{"formula": "triclinic strontium hafnium vanadium oxide (SrHfV2O8)", "sg": "P-1", "xc": "r²SCAN+U", "E_form [eV atom⁻¹]": -2.97}